- Y$_3$Cu$_2$In$_3$ (P-62m): r²SCAN lattice constant a 7.460 Å, lattice constant c 3.803 Å, density 6.689 g/cm³, mean distance to the nearest neighbour 2.910 Å, shortest distance between two atoms 2.886 Å